Computed values

r2SCAN on HSE06 geometries predicts that the Sn_Si–Pt_Si pair in diamond cubic Si (charge -1, spin 1/2, about C1 symmetry, nucleus: Si with 4 Si at 2.36 to 2.37 Å, 3.83 Å from the atom with the most spin, mean of 2 alike) (remark: sensitive to the k-mesh) has a net spin within the atom's Voronoi cell of 0.034 electrons.

PBEsol on HSE06 geometries predicts that the Ga_As–Ga_As pair in zinc-blende GaAs (charge 0, spin 1, about Cs symmetry, nucleus: As with 4 Ga at 2.44 to 2.46 Å, 4.11 Å from the atom with the most spin, mean of 2 alike) (remark: the ground state is unsure; not a gapped ground state in this method) has a C_Q(⁷⁵As) of 13.6 MHz and a net spin within the atom's Voronoi cell of 0.036 electrons.

r2SCAN + transition-state theory with a kT/h prefactor predicts that a regular O atom near the interface of SiO2 on Si0.75Ge0.25(001) strained to Si (0.5 Å into the amorphous SiO2 from interface 2, total charge +1, reaction: H in a bond of the channel → H on the interface's O) (remark: one path at one site in one model; an end point may not be fully relaxed; not checked against measurements) has a base-10 logarithm of the reverse rate constant (s⁻¹) including zero-point energy at 125 °C of 2.5 and a base-10 logarithm of the reverse rate constant (s⁻¹) including zero-point energy at 400 °C of 7.0.

ωB97X-D3(BJ) gives the reactant complex (RC) of the protolysis RuCl4(g) + H2O2(g) → Ru(OOH)Cl3(g) + HCl(g) (spin multiplicity 1) (remark: a ground state's spin is unsure) an entropy with respect to the infinitely separated reactants (298 K, 1 bar) of -152.4 J/(mol K).

rev-vdW-DF2 predicts that the band of the O-H stretch of weakly hydrogen-bonded OH bonded to two Al (the higher in wavenumber of 2 such; one mode per cell) at the reacting site before the step O-SiMe3* + ZnEt2 → O-ZnEt* + SiMe3Et (earlier: SiMe3(NMe2) binds at O-H and loses NMe2 as HNMe2) on α-Al2O3(0001) (hydroxylated, bridging OH: 15.3 nm⁻²) (1.4 nm² supercell) (remark: such values missed their lab check in r2SCAN+rVV10) has a harmonic frequency of 3753 cm-1.

DFT (r2SCAN) gives the recoil ejection of Hf from the surface of hydroxylated monoclinic HfO2(001), with 7.6 bridging OH per nm², then modified (OH replaced by F: 0.9 per nm²) (kick along the outward normal to the Hf atom, which has 5 Hf-O and 1 Hf-F bonds to the surface and lies 1.75 Å below the highest atom, 1.06 nm² cell at 0 K) (remark: on a coarse k-mesh that may miss the band edges) a theoretical bandgap (E_g) of the slab model before recoil momentum is imparted of 4.87 eV.

r2SCAN ΔSCF on HSE06 geometries gives an O atom (bonded to 1 H at 0.99 Å, 1 Zn at 2.05 Å and 1 In at 2.15 Å; bonded to the added H; 3.4 Å into the amorphous InGaZn4O7 from the interface) at an O vacancy with added NH (charge +6; 1.6 Å into the amorphous InGaZn4O7 from the interface) in a stack of amorphous HfO2 on amorphous InGaZn4O7 (remark: atoms' shifts narrowly missed their lab check; one small model of the interface; includes a wider rearrangement of the stack; an unsure alignment; atoms move off their sites; the passivant doesn't stay bonded at the defect) an O 1s core-electron binding energy shift (ΔCEBE), zeroed at the interior average of the amorphous InGaZn4O7 film without the defect of 1.12 eV.

HSE06-D3(BJ)//r2SCAN+rVV10 gives the etch step (*N)(*O)2SiF + HCl(g) → (*O)2SiClF···*NH (HCl adding across the Si-N back bond) on amorphous Si2N2O with 1.7 NH2, 3.4 OH and 3.4 NH per nm² (at the Si that starts bonded to F at 1.59, O at 1.62, O at 1.62 and N at 1.70 Å, 1.18 nm² cell) (remark: not checked against measurements; a proton is already shared or passed in the adsorbed state; one patch of a glass that a learned potential made; one site of one small amorphous model; the surface is metastable, as it has a lower form) an adsorption energy ΔE_ads of the unreacted species (more negative = more strongly bound) of -0.72 eV.